{"compound": "Ni2Si(001) [Pnma]/Na2Te(110) [Fm-3m] interface", "method": "r²SCAN+rVV10", "shortest interatomic distance across the interface [Å]": 2.57, "interface dipole [eV]": 1.60}
{"compound": "SrTe(100) [Fm-3m]/GaBO3(10-11) [R-3c] interface, lattice match 2", "method": "r²SCAN+rVV10", "W_sep [J m-2]": 1.10, "shortest interatomic distance across the interface [Å]": 2.48, "interface dipole [eV]": -0.706}